First-principles data

| Formula | System | Theory | Remark | Result |
|---|---|---|---|---|
| bilayer of MoSiGeN4 (N-Si-N-Mo-N-Ge-N from the bottom) on MoSiGeN4 (N-Ge-N-Mo-N-Si-N from the bottom) sliding from AbBcBbA BcCaCcB to AbBcBbA CaAbAaC stacking | sites lettered from the bottom, anions in capitals | r2SCAN+rVV10 | this method missed its lab check | width of a shear domain wall (Frenkel-Kontorova model) 6.57 nm |
| (101)-oriented alpha-cristobalite SiO<sub>2</sub> with 4.9 Q3 Si-OH surface sites per nm² | band of the O-H stretch of weakly hydrogen-bonded OH bonded to Si (the lower in wavenumber of 2 such; one mode per cell) at the reacting site before the step O-HfI3* + H2O → O-HfI2(OH)* + HI (earlier: HfI4 binds at O-H and loses I as HI), 1.6 nm² cell | PBEsol | such values missed their lab check in r2SCAN+rVV10 | harmonic wavenumber 3471 cm-1 |
| gaseous LaCl2(NMe2) | name: dichloro(dimethylamido)lanthanum | binary-encounter-Bethe (BEB) theory on G0W0 levels//ωB97X-D3(BJ) | not checked against measurements | total electron-impact ionization cross section at 10 eV 0.226 Å²; total electron-impact ionization cross section at 12 eV 1.28 Å²; total electron-impact ionization cross section at 15 eV 4.30 Å²; total electron-impact ionization cross section at 20 eV 9.17 Å²; total electron-impact ionization cross section at 30 eV 15.6 Å²; total electron-impact ionization cross section at 50 eV 20.7 Å² |
| isolated Co adatom on Os(0001) at an A step (square microfacet) | - | transition-state theory on PBEsol with r2SCAN+rVV10's prefactor | the same calculation in r2SCAN+rVV10 missed its lab check on barriers | rate per path of descending the step by a hop (25 °C) 5.2 s⁻¹; rate per path of descending the step by a hop (100 °C) 1200 s⁻¹; rate per path of descending the step by a hop (250 °C) 610000 s⁻¹; rate per path of descending the step by a hop (400 °C) 1.9e+07 s⁻¹ |